Computed values

Formula  Space group  Case  Method  Remark  Relative energy ΔE with respect to the most favorable terrace site [eV]
cubic copper  Fm3̄m, No. 225  adsorbed F* on the (111) facet, surface: vicinal (557) (no reconstruction), step: type A (close-packed, square microfacet), terrace width: 12.4 Å, coverage: 1 F per 7.6 Å of step, site: terrace-center hcp, coordination: 3 terrace Cu  PBEsol  not checked against measurements  0.05